Computed values

According to LAK, LiCaP (space group Pm) has a ΔE_f of -1.11 eV per atom.
According to r²SCAN+rVV10, AlWO₅ (space group P4/nmm) has a ΔE_f of -2.31 eV per atom.
At the r²SCAN level, Ag2MgHfO4 (space group Pbcn) shows a ΔE_f of -2.23 eV per atom.
According to r²SCAN, Co₆Pd₃Se₈ (space group R-3m) has a ΔE_f of -0.23 eV per atom.
At the r²SCAN+rVV10 level, Cs₄Cu₃AuTe₁₄Se₂ (space group P1) shows a ΔE_f of -0.43 eV per atom.
According to r²SCAN+rVV10, Zn₂InCrS₅ (space group P6₃/mmc) has a ΔE_f of -0.82 eV per atom.
According to r²SCAN+rVV10, RuAu3P3 (space group P-1) has a ΔE_f of -0.25 eV per atom.
At the r²SCAN level, PbHfO₄ (space group P2/c) shows a ΔE_f of -2.37 eV per atom.
According to r²SCAN+rVV10, Cu₂MnHfS₄ (space group Pc) has a ΔE_f of -1.03 eV per atom.
At the r²SCAN level, YInN2 (space group P-3m1) shows a ΔE_f of -0.72 eV per atom.
According to r²SCAN, Ta₃Os₂C₃ (space group I4/mmm) has a ΔE_f of -0.40 eV per atom.
According to r²SCAN+rVV10, RbPbCl₃ (space group Cm) has a ΔE_f of -1.72 eV per atom.
According to r²SCANh, YMn2CmO3Te2 (space group C222) has a ΔE_f of -2.34 eV per atom.
At the r²SCAN level, TiCu3Si3 (space group Cmcm) shows a ΔE_f of -0.23 eV per atom.
According to PBEsol, Sc₂WMn₆ (space group I4₁/amd) has a ΔE_f of -0.07 eV per atom.
At the r²SCAN+rVV10 level, MnFeSe₂I (space group P-1) shows a ΔE_f of -0.58 eV per atom.